Calculated properties

Q: What does HSEsol give for rhombohedral tin silicide SnSi3 (11-20) (space group No. 160) (hydrogen-terminated film, 4.0 Å thick)?
A: The calculated lowest direct band-gap energy E_dir is 2.702 eV.